{"compound": "bare Co(0001) surface", "system": "surface Co atom (bonded to 9 Co, and to F of the adsorbate; 0.1 Å above the adsorbate-free surface's top heavy atom; one of 5 alike) beside the adsorbed product of the step MoF6 → MoF5* + F*, coverage = 1.19/nm2", "method": "r2SCAN+rVV10", "remark": "the product may have lower forms", "length of the shortest cobalt–cobalt bond [angstrom]": 2.43, "max. Co-Co bond distance [angstrom]": 2.53, "surface–adsorbate Co–F bond length [angstrom]": 2.06}